Calculated properties

LiBiOCl₂ [No. 129] by r2SCAN+rVV10 => theoretical density 5.37 g/cm^3, cohesive energy (E_coh) 3.62 eV per atom
RbLuS2 [R-3m] by r2SCAN+rVV10 => formation energy per atom -2.13 eV per atom
TlAl(SO₄)₂ [No. 147] by r2SCAN => theoretical density 4.32 g/cm^3, formation energy with respect to competing phases -30 meV per atom, cohesive energy (E_coh) 4.72 eV per atom
MgInAlO₄ [No. 10] by r2SCAN => formation energy per atom -2.69 eV per atom
TaOF₂ [No. 65], (110) slab by HSE06, with the vacuum from r2SCAN+rVV10 => HSE06 ionization potential 6.53 eV, E_vac − E_CBM (HSE06, most stable face) 5.40 eV
RbNaBa₂F₆ [No. 14] by r2SCAN => theoretical density 4.27 g/cm^3, cohesive energy (E_coh) 4.68 eV per atom
NaLaO₂ [No. 141] by r2SCAN => cell volume per atom 16.4 Å³/atom
10^18.5 cm⁻³ Li-doped CuI from growth at 350 °C and anion share 0.6 by VASP (PBEsol with hybrid band edges) => log₁₀ of the free-hole density nh in cm⁻³ 18.92, acceptor energy level 0.150 eV, log10 dopant solubility [cm^-3] 21.44, supersaturation (μ − μ_sat) -0.363 eV